Computed values

RPBE on rescaled r²SCAN geometries run on cubic copper (space group Fm-3m, No. 225), (111) cleavage through a layer of substitutional Re on Cu sites, Re areal density 4.52 nm⁻², i.e. 1 per 4 in-plane primitive cells, uncharged cell, interlayer spacing 2.06 Å at the cut (remark: not checked against measurements; may be of another magnetic state) finished: change in rigid work of separation per Re atom relative to the pure crystal = 0.60 eV, rigid-block cohesive strength estimated at the separation of maximum traction in r2SCAN = 21.0 GPa, relative change in maximum cleavage stress with respect to the pristine crystal, estimated at the separation where the r²SCAN traction peaks = 21.2 %